Compound & Space group & System & Theory & Remark & Result \\
\hline
diamond cubic Si & Fd-3m & Bi on Si's site next to Te on Si's site, in its lowest form at each charge & HSE06 hybrid DFT & - & minimum principal component of the elastic dipole tensor for q = 0 (positive = expansive) 13.6 eV; intermediate eigenvalue of the elastic dipole tensor in charge state 0 (positive for lattice expansion) 13.6 eV; largest principal value of the elastic dipole tensor in charge state 0 (positive for lattice expansion) 17.8 eV \\
C-type Y$_{2}$O$_{3}$ & - & complex of a Zr-for-Y substitution and a Si-for-Y substitution, ground-state structure at each charge state q & DD-r²SCAN & the pair may not be bound; not checked against measurements & lowest diagonal component of the elastic dipole tensor in its principal axes, for charge state +2 and a Fermi level at the valence band edge (positive if it swells the crystal) -21.4 eV; intermediate principal double-force moment of the defect (elastic dipole, positive = expansive), charge +2, Fermi level at the top of the valence band -19.8 eV; largest principal value of the elastic dipole tensor in charge state +2 with the Fermi level at the VBM (positive for lattice expansion) -14.5 eV \\
zincite (ZnO) & - & Hg-for-Zn substitution, ground-state structure at each charge state q & DD-r²SCAN & not checked against measurements & minimum principal component of the elastic dipole tensor for q = 0 (positive = expansive) 8.9 eV; intermediate eigenvalue of the elastic dipole tensor in charge state 0 (positive for lattice expansion) 8.9 eV; largest principal value of the elastic dipole tensor in charge state 0 (positive for lattice expansion) 9.0 eV \\
C & Fd-3m & Be on C's site next to N on C's site, in its lowest form at each charge & DD-r²SCAN & - & lowest diagonal component of the elastic dipole tensor in its principal axes, for charge state -1 and a Fermi level at the valence band edge (positive if it swells the crystal) 7.9 eV; intermediate principal double-force moment of the defect (elastic dipole, positive = expansive), charge -1, Fermi level at the top of the valence band 9.4 eV; largest principal value of the elastic dipole tensor in charge state -1 with the Fermi level at the VBM (positive for lattice expansion) 9.4 eV \\
zinc-blende GaAs & F$\bar{4}$3m & complex of interstitial Li and a Ga antisite on the As site, ground-state structure at each charge state q & HSE06 hybrid DFT & - & minimum principal component of the elastic dipole tensor for q = 0 (positive = expansive) 1.3 eV; intermediate eigenvalue of the elastic dipole tensor in charge state 0 (positive for lattice expansion) 6.5 eV; largest principal value of the elastic dipole tensor in charge state 0 (positive for lattice expansion) 8.0 eV \\
rhombohedral LaAlO$_{3}$ & - & complex of a vacant O site and a F-for-O substitution, ground-state configuration along the migration path & r2SCAN meta-GGA & rough, as the host's stress is far from linear; a rival form or path lies close; the pair may not be bound; not checked against measurements & lowest diagonal component of the elastic dipole tensor in its principal axes, for charge state +1 and a Fermi level at the valence band edge (positive if it swells the crystal) -2.9 eV; intermediate principal double-force moment of the defect (elastic dipole, positive = expansive), charge +1, Fermi level at the top of the valence band 0.5 eV; largest principal value of the elastic dipole tensor in charge state +1 with the Fermi level at the VBM (positive for lattice expansion) 1.3 eV \\
monoclinic HfO$_{2}$ & - & complex of a Nb-for-Hf substitution and a Lu-for-Hf substitution, ground-state structure at each charge state q & HSE06 hybrid DFT & the supercell may bias an open shell's anisotropy; not checked against measurements & lowest diagonal component of the elastic dipole tensor in its principal axes, for charge state +1 and a Fermi level at the valence band edge (positive if it swells the crystal) 1.0 eV; intermediate principal double-force moment of the defect (elastic dipole, positive = expansive), charge +1, Fermi level at the top of the valence band 2.5 eV; largest principal value of the elastic dipole tensor in charge state +1 with the Fermi level at the VBM (positive for lattice expansion) 3.7 eV \\
β-Si$_{3}$N$_{4}$ & - & complex of a Ti-for-Si substitution and a Mg-for-Si substitution, ground-state structure at each charge state q & r2SCAN meta-GGA & not checked against measurements & minimum principal component of the elastic dipole tensor for q = 0 (positive = expansive) 9.6 eV; intermediate eigenvalue of the elastic dipole tensor in charge state 0 (positive for lattice expansion) 20.2 eV; largest principal value of the elastic dipole tensor in charge state 0 (positive for lattice expansion) 34.3 eV \\
α-Al$_{2}$O$_{3}$ & - & complex of a N-for-O substitution and a Cl-for-O substitution, ground-state structure at each charge state q & HSE06 hybrid DFT & the supercell may bias an open shell's anisotropy; not checked against measurements & lowest diagonal component of the elastic dipole tensor in its principal axes, for charge state +1 and a Fermi level at the valence band edge (positive if it swells the crystal) 15.2 eV; intermediate principal double-force moment of the defect (elastic dipole, positive = expansive), charge +1, Fermi level at the top of the valence band 18.9 eV; largest principal value of the elastic dipole tensor in charge state +1 with the Fermi level at the VBM (positive for lattice expansion) 31.1 eV \\
4H-SiC & P63mc & B on Si's site next to Mg on Si's site, in its lowest form at each charge & DD-r²SCAN & the spin is unsure; not checked against measurements & lowest diagonal component of the elastic dipole tensor in its principal axes, for charge state -1 and a Fermi level at the valence band edge (positive if it swells the crystal) -2.6 eV; intermediate principal double-force moment of the defect (elastic dipole, positive = expansive), charge -1, Fermi level at the top of the valence band 0.7 eV; largest principal value of the elastic dipole tensor in charge state -1 with the Fermi level at the VBM (positive for lattice expansion) 6.7 eV \\
alpha-Ge & - & complex of a substitutional N atom and a substitutional As atom, ground-state structure at each charge state q & r2SCAN meta-GGA & - & minimum principal component of the elastic dipole tensor for q = 0 (positive = expansive) -15.1 eV; intermediate eigenvalue of the elastic dipole tensor in charge state 0 (positive for lattice expansion) -15.1 eV; largest principal value of the elastic dipole tensor in charge state 0 (positive for lattice expansion) 5.6 eV \\
alpha-quartz SiO2 & P3221 & C on O's site next to interstitial Cu, in its lowest form at each charge & DD-r²SCAN & the supercell may bias an open shell's anisotropy; not checked against measurements & minimum principal component of the elastic dipole tensor for q = 0 (positive = expansive) 2.7 eV; intermediate eigenvalue of the elastic dipole tensor in charge state 0 (positive for lattice expansion) 4.9 eV; largest principal value of the elastic dipole tensor in charge state 0 (positive for lattice expansion) 10.5 eV \\
HfZrO$_{4}$ & Pc & complex of a La-for-Zr substitution and a C-for-O substitution, chemically ordered alloy, most stable configuration at every charge state & r2SCAN meta-GGA & the supercell may bias an open shell's anisotropy; not checked against measurements & minimum principal component of the elastic dipole tensor for q = 0 (positive = expansive) 15.2 eV; intermediate eigenvalue of the elastic dipole tensor in charge state 0 (positive for lattice expansion) 21.5 eV; largest principal value of the elastic dipole tensor in charge state 0 (positive for lattice expansion) 25.9 eV \\
monoclinic ZrO2 & P21/c & C on O's site next to Cl on O's site, in its lowest form at each charge & r2SCAN meta-GGA & the supercell may bias an open shell's anisotropy; unreliable, as a carrier is only weakly bound; not checked against measurements & lowest diagonal component of the elastic dipole tensor in its principal axes, for charge state -2 and a Fermi level at the valence band edge (positive if it swells the crystal) 6.1 eV; intermediate principal double-force moment of the defect (elastic dipole, positive = expansive), charge -2, Fermi level at the top of the valence band 16.7 eV; largest principal value of the elastic dipole tensor in charge state -2 with the Fermi level at the VBM (positive for lattice expansion) 27.7 eV \\
wurtzite GaN & - & complex of a Zn-for-Ga substitution and an As-for-N substitution, ground-state structure at each charge state q & HSE06 hybrid DFT & the spin is unsure; not checked against measurements & lowest diagonal component of the elastic dipole tensor in its principal axes, for charge state +1 and a Fermi level at the valence band edge (positive if it swells the crystal) 12.7 eV; intermediate principal double-force moment of the defect (elastic dipole, positive = expansive), charge +1, Fermi level at the top of the valence band 24.5 eV; largest principal value of the elastic dipole tensor in charge state +1 with the Fermi level at the VBM (positive for lattice expansion) 24.8 eV \\
sinoite (Si$_{2}$N$_{2}$O) & - & complex of a N antisite on the O site and a N antisite on the O site, ground-state structure at each charge state q & r2SCAN meta-GGA & the supercell may bias an open shell's anisotropy; not checked against measurements & lowest diagonal component of the elastic dipole tensor in its principal axes, for charge state +1 and a Fermi level at the valence band edge (positive if it swells the crystal) 2.8 eV; intermediate principal double-force moment of the defect (elastic dipole, positive = expansive), charge +1, Fermi level at the top of the valence band 3.0 eV; largest principal value of the elastic dipole tensor in charge state +1 with the Fermi level at the VBM (positive for lattice expansion) 14.4 eV \\
hafnon (HfSiO$_{4}$) & - & complex of a Si antisite on the Hf site and an Al-for-Si substitution, ground-state structure at each charge state q & HSE06 hybrid DFT & not checked against measurements & lowest diagonal component of the elastic dipole tensor in its principal axes, for charge state -1 and a Fermi level at the valence band edge (positive if it swells the crystal) -13.4 eV; intermediate principal double-force moment of the defect (elastic dipole, positive = expansive), charge -1, Fermi level at the top of the valence band -5.9 eV; largest principal value of the elastic dipole tensor in charge state -1 with the Fermi level at the VBM (positive for lattice expansion) 17.1 eV \\
β-Ga2O3 & C2/m & S on O's site next to a vacancy of O, in its lowest form at each charge & r2SCAN meta-GGA & the pair may not be bound; not checked against measurements & lowest diagonal component of the elastic dipole tensor in its principal axes, for charge state +4 and a Fermi level at the valence band edge (positive if it swells the crystal) 6.8 eV; intermediate principal double-force moment of the defect (elastic dipole, positive = expansive), charge +4, Fermi level at the top of the valence band 17.6 eV; largest principal value of the elastic dipole tensor in charge state +4 with the Fermi level at the VBM (positive for lattice expansion) 31.1 eV \\
cubic In$_{2}$O$_{3}$ & - & complex of a W-for-In substitution and a C-for-O substitution, ground-state structure at each charge state q & r2SCAN meta-GGA & not checked against measurements & lowest diagonal component of the elastic dipole tensor in its principal axes, for charge state +3 and a Fermi level at the valence band edge (positive if it swells the crystal) 1.1 eV; intermediate principal double-force moment of the defect (elastic dipole, positive = expansive), charge +3, Fermi level at the top of the valence band 5.6 eV; largest principal value of the elastic dipole tensor in charge state +3 with the Fermi level at the VBM (positive for lattice expansion) 8.1 eV \\
wurtzite AlN & P6$_{3}$mc & complex of a Zr-for-Al substitution and a Zr-for-Al substitution, ground-state structure at each charge state q & r2SCAN meta-GGA & not checked against measurements & lowest diagonal component of the elastic dipole tensor in its principal axes, for charge state -1 and a Fermi level at the valence band edge (positive if it swells the crystal) 6.2 eV; intermediate principal double-force moment of the defect (elastic dipole, positive = expansive), charge -1, Fermi level at the top of the valence band 34.5 eV; largest principal value of the elastic dipole tensor in charge state -1 with the Fermi level at the VBM (positive for lattice expansion) 38.7 eV \\
zinc-blende InP & - & complex of interstitial H and a Sn-for-In substitution, ground-state structure at each charge state q & HSE06 hybrid DFT & the pair may not be bound & lowest diagonal component of the elastic dipole tensor in its principal axes, for charge state +2 and a Fermi level at the valence band edge (positive if it swells the crystal) 6.1 eV; intermediate principal double-force moment of the defect (elastic dipole, positive = expansive), charge +2, Fermi level at the top of the valence band 6.3 eV; largest principal value of the elastic dipole tensor in charge state +2 with the Fermi level at the VBM (positive for lattice expansion) 9.7 eV \\
B1 MgO & - & complex of a Ti-for-Mg substitution and a Sc-for-Mg substitution, ground-state structure at each charge state q & r2SCAN meta-GGA & the supercell may bias an open shell's anisotropy; not checked against measurements & minimum principal component of the elastic dipole tensor for q = 0 (positive = expansive) 4.8 eV; intermediate eigenvalue of the elastic dipole tensor in charge state 0 (positive for lattice expansion) 9.9 eV; largest principal value of the elastic dipole tensor in charge state 0 (positive for lattice expansion) 11.8 eV \\
zinc-blende ZnS & F$\bar{4}$3m & complex of a Na-for-Zn substitution and an Ag-for-Zn substitution, ground-state structure at each charge state q & HSE06 hybrid DFT & the pair may not be bound; not checked against measurements & lowest diagonal component of the elastic dipole tensor in its principal axes, for charge state -2 and a Fermi level at the valence band edge (positive if it swells the crystal) 8.2 eV; intermediate principal double-force moment of the defect (elastic dipole, positive = expansive), charge -2, Fermi level at the top of the valence band 10.0 eV; largest principal value of the elastic dipole tensor in charge state -2 with the Fermi level at the VBM (positive for lattice expansion) 10.2 eV \\
wurtzite BeO & - & complex of a Li-for-Be substitution and a F-for-O substitution, ground-state structure at each charge state q & HSEsol & not checked against measurements & lowest diagonal component of the elastic dipole tensor in its principal axes, for charge state +1 and a Fermi level at the valence band edge (positive if it swells the crystal) 8.1 eV; intermediate principal double-force moment of the defect (elastic dipole, positive = expansive), charge +1, Fermi level at the top of the valence band 9.1 eV; largest principal value of the elastic dipole tensor in charge state +1 with the Fermi level at the VBM (positive for lattice expansion) 9.9 eV \\
bixbyite Sc$_{2}$O$_{3}$ & - & interstitial Ge, ground-state configuration along the migration path & HSE06 hybrid DFT & not checked against measurements & minimum principal component of the elastic dipole tensor for q = 0 (positive = expansive) 16.0 eV; intermediate eigenvalue of the elastic dipole tensor in charge state 0 (positive for lattice expansion) 16.0 eV; largest principal value of the elastic dipole tensor in charge state 0 (positive for lattice expansion) 22.0 eV \\
theta-TaN & P-6m2 & Zr on Ta's site next to a vacancy of Ta, in the lowest form on its migration path & r2SCAN meta-GGA & a rival form or path lies close; not checked against measurements & lowest principal value of the force dipole tensor (positive when it dilates the crystal) -16.5 eV; median of the three elastic dipole tensor eigenvalues (positive when the crystal tends to expand) 2.0 eV; maximum eigenvalue of the elastic dipole tensor P$_{ij}$ (positive = expansive) 7.1 eV \\